At the one-shot HSE06 on r2SCAN+rVV10 orbitals and geometries level, a free-standing (100) film of 6 cation layers cut from monoclinic (P21/c) ZrO2 (at -1.5% biaxial strain, bare) (remark: not checked against measurements) shows a surface energy (mean of both faces, relative to the equally strained crystal) of 1.7 J/m2, an energy relative to the bulk monoclinic (P21/c) phase without strain of 485.0 meV per cation and an energy of the equally strained crystal that it was cut from relative to the bulk monoclinic (P21/c) phase without strain of 17.5 meV per cation.

At the LDA on r2SCAN+rVV10 geometries level, an unsupported 8-cation-layer HfO2 (112) slab cleaved from the tetragonal P42/nmc phase (1 adsorbed NH3 per face per 36 Å² surface unit cell, indices based on a 3.6 × 3.6 × 5.2 Å unit cell) (remark: not checked against measurements; it may have no barrier to the lower form; only metastable) shows a surface energy (mean of both faces, relative to the crystal and free NH3 at 0 K) of 1.1 J/m2, an energy relative to the bulk monoclinic (P21/c) phase and free NH3 at 0 K of 422.6 meV per cation and an energy change from the bare film (per NH3 taken up, negative if favorable) of -1.877 eV.